Simulation summary

[HSE06 on r2SCAN geometries] InGaZnO4 (amorphous, quench rate = 270 K/ps), metal with a share of the trapped electrons at interstitial H (charge -1; with two electrons trapped on metals) (remark: such values missed their lab check, which had only other elements; a learned potential made the glass; some sites may ionize in a larger cell; some sites aren't minima in HSE06; some sites include a lasting rearrangement of the glass; most sites are probably less stable than at charge +1): mean magnitude of the ¹¹⁵In quadrupolar coupling constant C_Q over 38 sites where that atom is In = 320 MHz, lowest absolute value of C_Q(¹¹⁵In) across 38 sites occupied by indium = 114 MHz, largest ¹¹⁵In NMR quadrupolar coupling magnitude C_Q among 38 sites where the atom in question is indium = 572 MHz, 1σ dispersion in the magnitude of C_Q (e²qQ/h) for ¹¹⁵In over 38 indium sites = 87 MHz, mean absolute ¹¹⁵In NQCC (C_Q) for the 18 sites with 4 O in the first coordination shell = 298 MHz
[HSE06 on r2SCAN geometries] a-In2O3, nearest metal to an H on metal at an O vacancy holding one H (charge +1) (remark: such values missed their lab check, which had only other elements; a learned potential made the glass; some sites include a lasting rearrangement of the glass): mean magnitude of the ¹¹⁵In quadrupolar coupling constant C_Q over 21 sites where that atom is In = 205 MHz, lowest absolute value of C_Q(¹¹⁵In) across 21 sites occupied by indium = 68 MHz, largest ¹¹⁵In NMR quadrupolar coupling magnitude C_Q among 21 sites where the atom in question is indium = 344 MHz, 1σ dispersion in the magnitude of C_Q (e²qQ/h) for ¹¹⁵In over 21 indium sites = 81 MHz, site-averaged ¹¹⁵In quadrupolar coupling magnitude abs(C_Q) over 8 sites bonded to 4 O and 1 H = 215 MHz, site-averaged ¹¹⁵In quadrupolar coupling magnitude abs(C_Q) over 13 sites bonded to 5 O and 1 H = 198 MHz